Simulation summary

We ran hybrid DFT (HSE06) on Pt1 Rh2 Ru1 (#139) and found that its calculated band gap is 0.00 eV.
We ran DFT (PBEsol) on Hf2VIrO8 (Cmm2) (on the lattice of Hf2NbIrO8) and found that its calculated band gap is 0.16 eV.
We ran M08-HX on otavite (CdCO3) and found that its calculated band gap is 8.09 eV.
We ran hybrid DFT (HSE06) on As1 P1 Ta2 (#160) and found that its calculated band gap is 0.00 eV.
When ZnSnP2 (P-4m2) (+2% biaxial strain in the (001) plane) is calculated with MS2, the calculated band gap is 0.81 eV. In experiments on unstrained ZnSnP2 (chalcopyrite, I-42d), the band gap is 1.66 eV (at Γ).
We ran r²SCAN+rVV10+SOC on Mo2 S1 Se1 Te2 (#160) (+2.4% (0001) biaxial strain, out-of-plane dimension fixed) and found that its calculated band gap is 0.19 eV.
We ran SOGGA11-X on Ca2Bi2O7 (P-1) and found that its calculated band gap is 4.41 eV.
When Ga1 Sc2 Zr1 (#47) is calculated with DFT (PBEsol), the calculated band gap is 0.00 eV.
When Al1 Ga1 In1 P3 (#20) (using the InGaAlAs3 cell parameters) is calculated with hybrid DFT (HSE06), the calculated band gap is 1.77 eV.
We ran hybrid DFT (HSE06) on Cu1 Pd1 Sn4 (#123) and found that its calculated band gap is 0.00 eV.
When Al1 Ga3 N2 Sb2 (#8) is calculated with HISS+SOC, the calculated band gap is 0.00 eV.
We ran hybrid DFT (HSE06) on Ba2 F1 H1 I2 (#115) (+0.8% axial strain in the [110] direction) and found that its calculated band gap is 4.47 eV.